Relaxed structures from a DFT study of interstitial H in amorphous In-Al-Zn oxide (In:Al:Zn = 3:1:2)

They can include metastable forms and reference structures, such as a clean host or a free molecule. Learned potentials proposed many of the starting structures, and made any amorphous part.

A periodic cell (Al11HIn33O88Zn22, charge +1), relaxed in HSE06:
155
Lattice="12.5722 0 0 0 12.5722 0 0 0 12.5722" pbc="T T T"
In 7.893 8.595 0.089
O 2.982 9.827 0.083
O 8.499 0.038 0.179
In 10.541 0.688 0.153
In 4.822 10.72 0.233
In 6.233 3.945 0.255
O 5.899 6.072 0.291
O 4.739 0.242 0.726
O 8.381 4.035 0.658
Al 4.307 6.611 0.71
O 11.105 5.873 0.918
Zn 0.73 2.905 0.981
O 1.189 11.882 1.047
Zn 9.036 6.008 1.094
O 6.373 9.644 1.057
O 2.5 2.057 1.239
O 11.588 2.091 1.242
O 3.216 5.312 1.236
Zn 11.931 7.585 1.324
O 1.286 7.709 1.316
In 6.603 0.97 1.564
Zn 9.563 10.689 1.734
O 11.198 9.3 1.842
In 2.901 0.054 1.912
Zn 3.695 3.449 1.891
O 10.928 12.068 1.934
O 5.664 2.861 2.039
O 4.214 7.668 2.14
O 8.364 7.851 2.053
Zn 2.822 9.163 2.07
Zn 1.679 6.044 2.166
In 0.077 10.726 2.311
O 3.96 10.782 2.351
O 8.54 1.249 2.599
O 0.763 4.354 2.552
In 8.74 3.278 2.652
In 6.233 8.391 2.664
In 11.382 5.015 2.936
O 9.275 5.327 2.975
In 11.352 1.194 3.15
O 11.689 7.044 3.385
In 10.032 8.437 3.425
O 1.44 9.553 3.426
O 6.288 0.111 3.459
O 8.774 10.403 3.489
O 10.641 3.113 3.662
O 6.129 6.575 3.663
O 3.747 4.067 3.76
O 2.982 0.298 3.949
Zn 5.581 2.927 4.028
In 4.176 6.14 3.998
O 0.157 12.107 4.042
O 2.113 6.404 4.132
In 4.838 11.379 4.1
O 7.395 3.725 4.183
In 8.201 12.455 4.313
In 0.672 7.966 4.423
O 5.943 9.562 4.35
O 0.591 2.157 4.507
In 7.821 5.797 4.462
In 1.741 4.083 4.585
Al 1.449 0.6 4.735
O 11.281 9.617 4.849
O 10.347 0.152 4.875
O 8.896 7.564 4.955
Al 11.494 11.371 5.116
In 7.828 9.369 5.243
Zn 11.588 3.137 5.427
O 12.509 4.85 5.483
O 5.208 2.49 5.853
Zn 8.185 3.259 5.948
O 7.814 1.328 6.001
O 4.646 5.587 5.991
O 8.077 11.201 6.103
O 4.984 11.627 6.164
O 12.398 7.656 6.306
O 1.632 0.354 6.425
O 2.69 3.627 6.439
Zn 9.729 1.037 6.542
O 7.838 5.17 6.509
O 10.123 2.956 6.603
Al 4.437 3.911 6.571
Al 12.176 5.963 6.808
O 6.971 8.085 6.766
Al 11.446 9.188 6.763
O 11.948 11.027 6.752
Zn 3.17 11.813 6.932
In 5.912 0.876 7.047
Zn 5.655 9.965 7.04
Zn 2.303 1.941 7.241
In 8.809 7.086 7.245
O 4.2 8.664 7.168
O 9.734 9.033 7.229
In 5.348 6.968 7.307
O 10.525 5.857 7.422
O 2.19 10.394 7.766
O 3.919 0.659 8.027
In 8.772 10.821 8.039
O 5.359 3.999 8.096
Al 0.542 10.862 8.08
O 9.957 0.234 8.237
Zn 7.235 4.59 8.398
O 0.393 5.626 8.372
O 12.32 9.288 8.394
In 10.448 4.038 8.47
Al 3.236 9.222 8.532
O 6.809 10.306 8.522
O 6.92 0.667 8.853
O 11.989 2.745 8.972
O 8.575 3.3 9.023
O 2.245 2.371 9.141
O 8.038 6.335 9.086
Zn 8.629 1.345 9.168
O 5.019 6.602 9.334
O 2.365 7.89 9.338
O 0.555 12.111 9.273
In 0.16 7.512 9.409
In 11.5 0.784 9.591
Al 3.221 0.995 9.604
In 1.033 3.957 9.581
O 4.28 9.909 9.709
In 4.703 3.746 10.013
O 2.925 4.965 10.027
Al 3.412 6.66 10.03
Al 5.965 9.98 10.003
O 9.379 10.818 9.964
Zn 9.587 6.581 10.349
O 10.879 7.919 10.314
O 4.63 1.716 10.366
O 10.408 4.784 10.582
Zn 6.213 0.701 10.663
O 6.68 4.402 10.731
In 6.627 6.564 10.766
O 9.837 1.671 10.889
O 6.661 8.643 10.928
In 10.911 9.885 10.951
O 2.695 0.23 11.092
In 8.779 3.495 11.195
O 0.74 6.596 11.194
O 6.226 11.326 11.2
O 0.389 9.678 11.321
Zn 8.203 11.255 11.384
O 11.61 12.123 11.394
In 1.129 11.599 11.492
O 3.573 7.058 11.743
O 0.802 3.882 11.781
Zn 11.928 5.306 11.817
O 8.462 6.734 11.941
In 1.81 8.276 11.935
Zn 2.538 4.73 12.036
O 6.965 1.895 12.142
O 4.23 3.591 12.125
Zn 3.734 1.621 12.201
H 8.066 0.87 12.375
O 9.361 10.026 12.49

A periodic cell (Al11HIn33O88Zn22, charge +1), relaxed in r2SCAN:
155
Lattice="12.5722 0 0 0 12.5722 0 0 0 12.5722" pbc="T T T"
In 7.858 8.583 0.052
O 2.889 9.929 0.052
In 10.462 0.517 0.202
In 6.191 3.896 0.205
O 5.866 6.015 0.175
In 4.796 10.752 0.174
O 8.442 12.313 0.529
O 4.819 0.262 0.711
O 8.365 4.101 0.71
Al 4.313 6.614 0.678
Zn 0.668 2.857 1.028
O 11.085 5.893 0.955
O 6.369 9.698 1.028
Zn 9.028 6.068 1.122
O 1.148 11.922 1.084
O 2.491 2.077 1.249
O 11.471 2.086 1.196
O 3.269 5.289 1.257
Zn 11.943 7.593 1.349
O 1.313 7.704 1.348
In 6.84 0.903 1.358
Zn 9.348 10.796 1.677
O 11.207 9.298 1.817
In 2.903 0.074 1.892
O 5.728 2.773 1.969
Zn 3.738 3.378 1.983
O 8.332 7.874 2.038
O 10.904 12.008 2.008
O 4.225 7.717 2.074
Zn 2.814 9.186 2.081
Zn 1.682 6.013 2.153
O 3.978 10.804 2.328
In 0.049 10.735 2.355
O 0.741 4.35 2.534
O 8.739 1.284 2.685
In 8.746 3.337 2.682
In 6.216 8.49 2.682
In 11.39 5.06 3.034
O 9.271 5.38 3.005
In 11.171 1.21 3.135
O 11.694 7.092 3.413
In 10.025 8.504 3.389
O 6.292 0.363 3.462
O 1.464 9.581 3.457
O 8.723 10.444 3.499
O 6.117 6.629 3.609
O 10.642 3.163 3.744
O 3.708 4.038 3.795
O 2.994 0.344 3.943
In 4.183 6.095 3.928
Zn 5.805 2.452 3.957
O 2.111 6.408 4.129
In 4.859 11.502 4.057
O 0.161 12.166 4.059
O 7.359 3.721 4.182
In 8.211 12.49 4.338
O 5.957 9.664 4.389
In 7.784 5.845 4.451
In 0.681 7.989 4.463
O 0.606 2.223 4.58
In 1.727 4.107 4.608
Al 1.451 0.657 4.739
O 10.34 0.178 4.936
O 8.922 7.592 4.945
O 11.273 9.677 4.859
Al 11.522 11.426 5.137
In 7.881 9.405 5.295
Zn 11.614 3.121 5.494
O 12.458 4.899 5.474
O 5.176 2.361 5.765
Zn 8.243 3.283 5.893
O 4.718 5.545 5.918
O 7.841 1.383 6.019
O 7.98 11.282 6.121
O 4.957 11.658 6.132
O 12.345 7.694 6.35
O 1.642 0.394 6.438
Al 4.472 3.848 6.42
O 2.709 3.637 6.473
O 7.899 5.17 6.47
Zn 9.747 1.07 6.585
O 10.125 2.997 6.68
O 6.951 8.029 6.711
Al 12.13 5.986 6.83
Al 11.397 9.251 6.781
O 11.946 11.084 6.78
Zn 5.614 9.953 6.905
Zn 3.15 11.805 6.894
In 5.925 0.847 7.06
O 4.161 8.67 7.136
O 9.654 9.131 7.195
Zn 2.364 1.948 7.27
In 5.292 6.964 7.26
In 8.809 7.133 7.273
O 10.49 5.876 7.49
O 2.163 10.386 7.723
O 3.911 0.614 8.039
O 5.365 3.889 7.998
Al 0.539 10.889 8.1
In 8.652 10.957 8.084
Zn 7.192 4.608 8.201
O 9.983 0.277 8.272
O 0.365 5.62 8.379
O 12.25 9.35 8.434
O 6.72 10.244 8.443
Al 3.207 9.229 8.515
In 10.402 4.046 8.553
O 7.034 0.525 8.809
O 11.983 2.728 9.011
O 7.995 6.264 9.076
Zn 8.655 1.385 9.208
O 2.409 2.44 9.216
O 8.468 3.346 9.247
O 4.96 6.585 9.285
O 2.328 7.892 9.306
O 0.655 12.144 9.298
In 0.126 7.537 9.413
In 11.548 0.734 9.645
Al 3.249 0.905 9.641
In 0.997 3.961 9.614
O 4.22 9.926 9.722
In 4.431 3.62 9.836
Al 3.372 6.676 10.027
Al 5.922 9.998 9.962
O 9.299 10.879 9.998
O 2.838 5.003 10.063
H 7.095 3.835 10.16
O 10.777 7.891 10.199
O 4.709 1.614 10.348
Zn 9.563 6.5 10.389
Zn 6.35 0.722 10.65
O 6.408 4.377 10.608
O 10.447 4.728 10.672
In 6.574 6.588 10.699
O 9.901 1.512 10.919
O 6.607 8.654 10.896
In 10.872 9.857 10.9
O 2.708 0.21 11.153
O 0.693 6.604 11.205
O 0.373 9.603 11.237
O 6.221 11.344 11.152
O 11.62 12.011 11.423
In 9.049 3.304 11.477
Zn 8.187 11.285 11.486
In 1.175 11.501 11.558
O 3.574 7.113 11.728
O 0.784 3.857 11.826
Zn 11.964 5.317 11.9
O 8.401 6.685 11.923
O 7.136 2.027 12.002
O 4.191 3.532 12.042
In 1.792 8.265 11.955
Zn 2.541 4.623 12.105
Zn 3.782 1.597 12.208
O 9.395 9.923 12.46

A periodic cell (Al11HIn33O88Zn22, charge +1), relaxed in HSE06:
155
Lattice="12.5722 0 0 0 12.5722 0 0 0 12.5722" pbc="T T T"
In 7.862 8.577 0.056
O 2.946 9.878 0.075
In 10.453 0.538 0.212
In 6.187 3.884 0.192
O 5.865 6 0.166
In 4.813 10.745 0.204
O 8.449 12.327 0.529
O 4.811 0.252 0.71
O 8.372 4.083 0.691
Al 4.314 6.598 0.673
O 11.085 5.907 0.946
Zn 0.673 2.866 1.024
O 6.361 9.659 1.024
Zn 9.026 6.064 1.106
O 1.178 11.874 1.088
O 11.481 2.074 1.206
O 3.266 5.28 1.243
O 2.494 2.062 1.255
O 1.307 7.692 1.331
In 6.837 0.905 1.352
Zn 11.945 7.607 1.364
Zn 9.361 10.806 1.681
O 11.199 9.305 1.847
In 2.906 0.063 1.901
O 5.734 2.771 1.965
Zn 3.742 3.382 1.977
O 8.328 7.868 2.037
O 10.917 12.018 2.003
O 4.231 7.684 2.081
Zn 2.825 9.181 2.081
Zn 1.703 6.013 2.158
O 3.985 10.81 2.346
In 0.048 10.735 2.364
O 0.73 4.361 2.536
O 8.737 1.285 2.695
In 8.754 3.329 2.662
In 6.212 8.455 2.667
In 11.381 5.062 2.991
O 9.266 5.368 2.989
In 11.161 1.207 3.137
O 11.677 7.081 3.418
In 10.019 8.507 3.404
O 1.444 9.553 3.442
O 6.306 0.345 3.458
O 8.725 10.44 3.5
O 6.113 6.629 3.648
O 10.646 3.17 3.72
O 3.686 4.06 3.785
O 2.983 0.33 3.941
In 4.181 6.092 3.945
Zn 5.841 2.438 3.959
O 2.117 6.415 4.127
In 4.875 11.494 4.061
O 0.156 12.148 4.065
O 7.387 3.713 4.167
O 5.957 9.659 4.341
In 8.217 12.468 4.343
In 7.791 5.83 4.433
In 0.677 7.966 4.449
O 0.602 2.215 4.562
In 1.72 4.098 4.6
Al 1.441 0.65 4.73
O 10.346 0.17 4.932
O 8.892 7.597 4.938
O 11.269 9.663 4.872
Al 11.517 11.41 5.144
In 7.83 9.39 5.265
Zn 11.603 3.134 5.474
O 12.484 4.881 5.501
O 5.194 2.398 5.768
Zn 8.262 3.266 5.875
O 4.699 5.574 5.943
O 7.826 1.357 6.001
O 8.045 11.23 6.126
O 4.975 11.678 6.135
O 12.362 7.67 6.331
O 1.635 0.398 6.425
O 2.713 3.637 6.45
Al 4.468 3.872 6.428
O 7.899 5.166 6.452
Zn 9.729 1.046 6.583
O 10.124 2.974 6.678
O 6.956 8.057 6.741
Al 12.139 5.974 6.838
Al 11.423 9.221 6.775
O 11.937 11.064 6.787
Zn 3.146 11.822 6.886
Zn 5.627 10.012 6.997
In 5.903 0.888 7.064
O 4.173 8.715 7.14
In 8.807 7.114 7.249
O 9.702 9.07 7.235
Zn 2.357 1.956 7.256
In 5.282 7.008 7.256
O 10.492 5.856 7.481
O 2.174 10.413 7.753
O 3.887 0.639 8.034
O 5.352 3.902 8.007
Al 0.535 10.879 8.103
In 8.734 10.866 8.075
Zn 7.188 4.618 8.195
O 9.949 0.267 8.28
O 0.361 5.623 8.395
O 12.294 9.315 8.412
In 10.398 4.04 8.546
Al 3.218 9.249 8.527
O 6.777 10.293 8.488
O 6.954 0.643 8.823
O 11.959 2.731 9.037
O 7.995 6.277 9.063
Zn 8.625 1.385 9.201
O 2.375 2.448 9.2
O 8.475 3.36 9.246
O 4.966 6.607 9.276
O 2.347 7.908 9.312
O 0.593 12.133 9.296
In 0.142 7.533 9.415
In 11.508 0.733 9.644
Al 3.211 0.923 9.631
In 0.986 3.958 9.619
O 4.26 9.945 9.702
In 4.43 3.619 9.838
O 2.846 5.003 10.037
Al 3.378 6.677 10.02
Al 5.951 10.009 9.985
O 9.338 10.862 10.002
H 7.091 3.843 10.153
O 10.815 7.892 10.239
O 4.656 1.622 10.358
Zn 9.562 6.521 10.372
O 6.406 4.382 10.598
Zn 6.297 0.728 10.665
O 10.441 4.741 10.662
In 6.575 6.592 10.691
O 9.879 1.52 10.929
O 6.623 8.652 10.898
In 10.88 9.846 10.939
O 2.656 0.223 11.132
O 0.717 6.621 11.198
O 6.236 11.346 11.179
O 0.378 9.63 11.277
O 11.603 12.04 11.438
In 9.05 3.32 11.453
Zn 8.208 11.287 11.484
In 1.13 11.539 11.557
O 3.57 7.09 11.726
O 0.787 3.876 11.818
Zn 11.966 5.343 11.884
O 8.393 6.693 11.91
O 7.112 2.026 12.011
O 4.191 3.536 12.037
In 1.805 8.275 11.958
Zn 2.549 4.65 12.077
Zn 3.752 1.594 12.21
O 9.389 9.916 12.468

A periodic cell (Al11HIn33O88Zn22, charge +1), relaxed in r2SCAN:
155
Lattice="12.5722 0 0 0 12.5722 0 0 0 12.5722" pbc="T T T"
O 2.937 9.912 0.003
In 7.897 8.555 0.075
In 4.861 10.634 0.144
In 10.417 0.598 0.157
In 6.143 3.877 0.197
O 5.891 6.018 0.285
O 8.462 12.307 0.525
O 4.816 0.241 0.591
O 8.34 4.059 0.693
Al 4.337 6.636 0.718
O 11.143 5.832 0.948
O 1.175 11.894 1.029
Zn 9.053 5.991 1.104
O 6.448 9.713 1.07
O 11.423 2.11 1.215
Zn 0.544 2.978 1.185
O 2.349 2.114 1.347
O 3.217 5.37 1.269
Zn 11.942 7.567 1.306
O 1.317 7.749 1.312
In 6.91 0.927 1.4
Zn 9.366 10.809 1.67
In 2.91 0.113 1.804
Zn 3.696 3.457 1.828
O 11.238 9.285 1.789
O 10.923 12.012 1.947
O 5.678 2.754 1.958
O 4.255 7.777 2.076
O 8.353 7.844 2.054
Zn 2.835 9.231 2.052
Zn 1.669 6.09 2.198
O 4.015 10.862 2.232
In 0.057 10.747 2.323
O 0.757 4.406 2.582
O 8.774 1.285 2.712
In 8.755 3.346 2.672
In 6.264 8.476 2.704
O 9.291 5.379 3.009
In 11.098 1.177 3.123
In 11.396 5.074 3.1
O 6.349 0.209 3.349
O 11.737 7.105 3.389
In 10.046 8.496 3.36
O 1.5 9.618 3.434
O 8.767 10.411 3.5
O 10.667 3.153 3.738
O 3.771 4.035 3.724
O 6.129 6.631 3.658
O 3.017 0.333 3.868
Zn 5.602 2.803 3.947
In 4.198 6.114 3.965
In 4.858 11.488 4.019
O 0.172 12.178 4.044
O 7.359 3.744 4.176
O 2.138 6.431 4.153
In 8.195 12.467 4.345
In 0.693 8.043 4.449
O 5.962 9.652 4.409
In 7.809 5.837 4.488
O 0.685 2.24 4.586
In 1.785 4.104 4.62
Al 1.492 0.654 4.702
O 11.318 9.657 4.835
O 10.339 0.127 4.934
O 8.979 7.566 4.939
Al 11.558 11.406 5.131
In 7.924 9.379 5.284
Zn 11.672 3.087 5.468
O 12.487 4.897 5.451
O 5.188 2.415 5.791
Zn 8.2 3.289 5.943
O 7.854 1.373 6.014
O 4.693 5.533 5.957
O 7.952 11.257 6.122
O 4.957 11.665 6.102
O 12.382 7.693 6.329
O 1.711 0.383 6.401
O 2.719 3.633 6.504
Al 4.483 3.862 6.543
O 7.848 5.151 6.533
Zn 9.771 1.073 6.567
O 10.172 2.982 6.627
O 6.993 8.005 6.666
Al 12.165 5.99 6.802
Al 11.411 9.22 6.771
O 11.991 11.034 6.768
Zn 5.643 9.954 6.857
Zn 3.175 11.785 6.922
In 5.947 0.843 7.026
O 4.2 8.659 7.167
O 9.669 9.107 7.18
Zn 2.404 1.916 7.281
In 5.359 6.952 7.258
In 8.82 7.082 7.265
O 10.537 5.868 7.476
O 2.176 10.371 7.757
O 3.97 0.575 8.081
O 5.385 3.888 8.082
Al 0.536 10.83 8.123
In 8.65 10.929 8.075
O 10.021 0.221 8.234
Zn 7.221 4.549 8.438
O 0.421 5.638 8.35
O 12.243 9.289 8.445
O 6.734 10.161 8.436
In 10.471 4.014 8.511
Al 3.245 9.233 8.536
O 7.061 0.451 8.776
O 12.071 2.719 8.971
O 8.579 3.265 9.065
O 8.062 6.295 9.106
Zn 8.683 1.327 9.156
O 2.482 2.426 9.22
O 5.055 6.642 9.287
O 0.608 12.089 9.313
In 0.183 7.489 9.444
O 2.357 7.904 9.36
In 1.103 3.968 9.517
In 11.535 0.754 9.641
Al 3.357 0.938 9.683
O 4.237 9.933 9.76
O 2.931 5.018 9.947
In 4.608 3.636 9.984
Al 3.465 6.682 9.983
Al 5.952 9.94 9.964
O 9.3 10.807 9.988
Zn 9.602 6.49 10.37
O 10.923 7.807 10.388
O 4.758 1.601 10.473
Zn 6.403 0.696 10.607
O 10.423 4.683 10.638
O 6.583 4.37 10.685
In 6.622 6.516 10.768
O 9.849 1.572 10.881
In 10.888 9.837 10.911
O 6.579 8.606 10.963
O 6.25 11.304 11.144
O 2.543 0.419 11.174
O 0.405 9.591 11.216
In 8.73 3.369 11.267
O 0.819 6.42 11.258
O 11.58 12.027 11.419
Zn 8.213 11.262 11.49
In 1.127 11.528 11.508
O 3.595 7.055 11.723
O 0.966 3.667 11.786
Zn 11.907 5.224 11.842
O 8.466 6.68 11.939
In 1.832 8.266 11.924
O 7.087 1.954 12.043
Zn 2.576 2.21 11.961
Zn 2.415 5.033 12.004
O 4.014 3.609 12.084
H 4.693 0.767 12.346
O 9.414 9.91 12.462

A periodic cell (Al11HIn33O88Zn22, charge +1), relaxed in HSE06:
155
Lattice="12.5722 0 0 0 12.5722 0 0 0 12.5722" pbc="T T T"
O 3.001 9.819 0.049
In 7.906 8.547 0.078
In 10.403 0.625 0.159
In 6.146 3.881 0.201
In 4.869 10.627 0.168
O 5.887 6.017 0.28
O 8.474 12.321 0.523
O 4.796 0.225 0.604
O 8.344 4.042 0.683
Al 4.326 6.612 0.717
O 11.141 5.834 0.942
O 1.205 11.837 1.02
Zn 9.053 5.982 1.091
O 6.427 9.652 1.055
O 11.434 2.097 1.219
Zn 0.56 2.967 1.171
O 2.366 2.094 1.327
O 3.211 5.348 1.263
Zn 11.937 7.574 1.323
O 1.301 7.717 1.293
In 6.916 0.928 1.405
Zn 9.385 10.816 1.669
In 2.902 0.094 1.815
Zn 3.696 3.452 1.832
O 11.229 9.288 1.819
O 10.94 12.019 1.936
O 5.681 2.76 1.963
O 4.249 7.719 2.106
O 8.354 7.835 2.053
Zn 2.845 9.213 2.052
Zn 1.683 6.077 2.2
O 4.016 10.862 2.248
In 0.057 10.742 2.323
O 0.749 4.399 2.583
O 8.774 1.289 2.719
In 8.761 3.34 2.659
In 6.257 8.423 2.677
O 9.293 5.364 3.001
In 11.075 1.168 3.115
In 11.393 5.067 3.059
O 6.388 0.14 3.319
O 11.715 7.089 3.395
In 10.041 8.499 3.379
O 1.478 9.582 3.413
O 8.774 10.398 3.497
O 10.673 3.151 3.713
O 3.772 4.061 3.726
O 6.132 6.621 3.694
O 3.009 0.32 3.865
Zn 5.597 2.877 3.953
In 4.194 6.128 3.982
In 4.881 11.469 4.013
O 0.171 12.159 4.045
O 7.385 3.744 4.165
O 2.139 6.429 4.151
O 5.95 9.625 4.349
In 0.686 8.015 4.432
In 8.203 12.436 4.352
In 7.826 5.826 4.475
O 0.695 2.235 4.58
In 1.782 4.1 4.615
Al 1.485 0.646 4.693
O 11.325 9.639 4.85
O 10.347 0.111 4.925
O 8.946 7.577 4.938
Al 11.561 11.388 5.134
In 7.853 9.358 5.24
Zn 11.665 3.096 5.448
O 12.506 4.88 5.466
O 5.209 2.475 5.804
Zn 8.222 3.27 5.923
O 7.839 1.342 5.995
O 4.674 5.585 5.987
O 8.012 11.194 6.125
O 4.984 11.688 6.094
O 12.405 7.666 6.311
O 1.71 0.383 6.386
O 2.727 3.647 6.48
O 7.867 5.153 6.51
Zn 9.755 1.046 6.558
O 10.172 2.953 6.62
Al 4.479 3.907 6.558
O 7.004 8.047 6.719
Al 12.175 5.973 6.804
Al 11.451 9.191 6.767
O 11.992 11.018 6.772
Zn 3.181 11.803 6.907
In 5.925 0.895 7.026
Zn 5.665 10.031 6.961
O 4.223 8.722 7.194
O 9.735 9.044 7.231
Zn 2.394 1.932 7.251
In 5.353 7.009 7.269
In 8.828 7.071 7.251
O 10.542 5.846 7.464
O 2.202 10.413 7.804
O 3.952 0.607 8.068
O 5.377 3.923 8.094
Al 0.543 10.829 8.123
In 8.748 10.823 8.058
O 9.977 0.207 8.236
Zn 7.229 4.563 8.423
O 0.421 5.634 8.357
O 12.309 9.26 8.42
In 10.462 4.007 8.502
O 6.791 10.24 8.49
Al 3.262 9.261 8.571
O 6.953 0.605 8.802
O 12.039 2.724 8.997
Zn 8.642 1.324 9.14
O 8.581 3.276 9.054
O 8.062 6.306 9.093
O 2.423 2.428 9.185
O 5.054 6.655 9.289
O 0.539 12.085 9.308
In 0.195 7.479 9.432
O 2.374 7.922 9.374
In 1.085 3.964 9.527
In 11.485 0.758 9.632
Al 3.308 0.962 9.655
O 4.278 9.949 9.774
O 2.932 5.013 9.927
In 4.623 3.658 9.989
Al 3.462 6.679 9.983
Al 5.986 9.962 9.995
O 9.341 10.8 9.989
Zn 9.605 6.504 10.362
O 10.938 7.819 10.37
O 4.674 1.63 10.496
Zn 6.327 0.719 10.632
O 10.409 4.691 10.631
O 6.593 4.379 10.695
In 6.629 6.525 10.759
O 9.809 1.578 10.882
In 10.892 9.822 10.938
O 6.619 8.61 10.95
O 2.497 0.421 11.138
In 8.717 3.379 11.248
O 0.812 6.442 11.235
O 6.264 11.317 11.181
O 0.402 9.626 11.259
O 11.554 12.07 11.423
Zn 8.234 11.268 11.484
In 1.062 11.579 11.494
O 3.574 7.021 11.727
O 0.966 3.687 11.78
Zn 11.904 5.233 11.831
O 8.462 6.685 11.931
In 1.825 8.268 11.925
Zn 2.634 2.206 11.951
Zn 2.422 5.04 11.987
O 7.053 1.96 12.064
O 4.035 3.637 12.075
H 4.668 0.749 12.365
O 9.411 9.903 12.465

A periodic cell (Al11HIn33O88Zn22, charge -1), relaxed in r2SCAN:
155
Lattice="12.5722 0 0 0 12.5722 0 0 0 12.5722" pbc="T T T"
In 10.56 0.599 0.097
In 7.772 8.533 0.135
O 3.006 9.769 0.155
In 4.798 10.744 0.154
Zn 0.577 2.312 0.338
In 6.175 3.954 0.28
O 5.866 6.088 0.302
O 8.47 12.367 0.525
O 4.823 0.237 0.717
O 8.333 4.053 0.699
Al 4.27 6.622 0.725
O 11.089 5.849 0.911
O 2.447 1.999 1.092
Zn 9.03 5.993 1.103
O 6.311 9.673 1.093
O 1.205 11.841 1.054
O 11.393 2.173 1.248
O 3.226 5.28 1.26
Zn 11.94 7.548 1.312
O 1.304 7.697 1.346
In 6.837 0.908 1.383
Zn 9.338 10.892 1.667
O 11.21 9.269 1.761
In 2.916 0.055 1.891
Zn 3.583 3.358 1.934
O 5.654 2.76 1.978
O 10.945 12.032 1.964
O 8.281 7.832 2.106
Zn 2.825 9.181 2.104
Zn 1.671 6.029 2.189
O 4.198 7.668 2.168
In 0.039 10.715 2.313
O 3.976 10.808 2.38
O 8.726 1.266 2.726
In 8.757 3.312 2.67
O 0.797 4.42 2.698
In 6.182 8.466 2.749
In 11.412 4.994 2.952
O 9.286 5.357 2.982
In 11.168 1.218 3.121
In 10.006 8.49 3.333
O 11.662 7.061 3.37
O 1.446 9.583 3.449
O 6.288 0.351 3.476
O 8.725 10.46 3.49
O 6.117 6.631 3.72
O 10.63 3.156 3.764
O 3.722 3.995 3.767
O 2.989 0.397 3.931
Zn 5.689 2.589 3.949
In 4.185 6.061 3.956
O 0.169 12.149 4.045
In 4.871 11.507 4.08
O 7.356 3.728 4.172
O 2.146 6.436 4.187
In 0.666 7.958 4.393
O 5.976 9.67 4.443
In 8.201 12.503 4.361
In 7.825 5.827 4.459
O 0.608 2.206 4.641
In 1.725 4.107 4.636
Al 1.444 0.641 4.742
O 11.229 9.672 4.809
O 10.348 0.169 4.941
O 8.944 7.581 4.949
Al 11.521 11.409 5.113
In 7.932 9.41 5.295
Zn 11.618 3.125 5.498
O 12.484 4.876 5.541
O 5.199 2.401 5.797
Zn 8.181 3.291 5.928
O 7.837 1.374 6.045
O 4.663 5.531 5.969
O 7.987 11.282 6.143
O 4.947 11.631 6.156
O 12.341 7.69 6.267
O 1.651 0.336 6.436
O 2.706 3.619 6.509
Al 4.467 3.846 6.512
O 7.848 5.178 6.517
Zn 9.767 1.09 6.591
O 10.088 3.019 6.617
O 6.933 8.043 6.7
Al 11.386 9.209 6.717
O 11.975 11.012 6.739
Al 12.158 6.011 6.822
Zn 5.645 9.914 6.899
Zn 3.155 11.781 6.947
In 5.939 0.838 7.052
O 4.148 8.669 7.189
O 9.644 9.122 7.161
Zn 2.32 1.918 7.257
In 5.3 6.951 7.28
In 8.781 7.118 7.264
O 10.521 5.94 7.497
O 2.146 10.435 7.881
O 3.958 0.634 8.017
O 5.381 3.909 8.055
Al 0.456 10.811 8.144
In 8.68 10.944 8.099
O 10.06 0.267 8.26
Zn 7.218 4.57 8.392
O 0.436 5.691 8.352
O 12.233 9.239 8.374
In 10.368 4.088 8.484
O 6.745 10.202 8.456
Al 3.216 9.238 8.581
O 7.021 0.473 8.816
O 12.026 2.87 8.783
O 8.521 3.252 9.044
O 8.02 6.311 9.091
Zn 8.67 1.295 9.174
O 2.235 2.274 9.191
O 4.975 6.577 9.312
In 0.114 7.513 9.431
O 2.331 7.902 9.371
O 0.301 11.971 9.408
In 1.077 3.979 9.502
Al 3.317 0.947 9.616
In 11.61 1.016 9.644
O 4.256 9.891 9.778
In 4.692 3.745 9.989
O 2.911 4.96 10.022
Al 3.379 6.66 10.046
Al 5.959 9.964 9.982
O 9.286 10.819 10.02
O 4.735 1.697 10.328
O 10.792 7.876 10.285
Zn 9.553 6.495 10.405
O 10.35 4.694 10.628
Zn 6.341 0.701 10.653
O 6.624 4.417 10.718
In 6.589 6.546 10.756
O 9.798 1.55 10.855
O 6.59 8.614 10.936
In 10.808 9.786 11.038
O 2.871 0.06 11.054
O 0.663 6.626 11.239
O 6.24 11.322 11.162
In 8.682 3.35 11.255
O 0.361 9.746 11.328
Zn 8.21 11.298 11.52
In 1.066 11.735 11.486
O 12.488 0.967 11.591
O 0.786 3.885 11.676
Zn 11.906 5.249 11.833
O 3.53 7.047 11.755
H 11.062 11.541 11.791
In 1.767 8.315 11.947
O 7.028 1.986 12.031
O 8.419 6.691 11.963
O 4.191 3.559 12.091
Zn 2.505 4.649 12.093
Zn 3.836 1.568 12.178
O 9.272 9.873 12.53
